DFT-LDA predicts that (Zn + Ta)-doped rutile TiO₂ (16-f.u. cell, Ti sites substituted with 1 Zn and 2 Ta) (most stable configuration found, cell and ions fully relaxed, Cm symmetry, ideal rutile axes (a ≤ b)) (remark: the same calculation in PBEsol on the r2SCAN+rVV10 structure missed its lab check; the rutile cell can't hold a distortion that may lower it) has an optical permittivity along a of 6.98, an optical permittivity along b of 6.98 and an optical permittivity along c of 8.16.
DFT-LDA predicts that Ruddlesden-Popper Sr4Ti3O10 with 1 Pb for Sr in 2 formula units (stress-free, space group P1, the ideal Ruddlesden-Popper cell's axes a ≤ b) (remark: the same calculation in PBEsol on the r2SCAN+rVV10 structure missed its lab check) has an optical permittivity along a of 6.13, an optical permittivity along b of 6.09 and an optical permittivity along c of 5.88.